DFT results

HSE06 predicts that monoclinic K₂SrCd₂S₄ (C2/m) has a theoretical electronic band gap of 2.67 eV.

HSE06+D3 gives RhInBr6 (C2) a theoretical electronic band gap of 3.05 eV.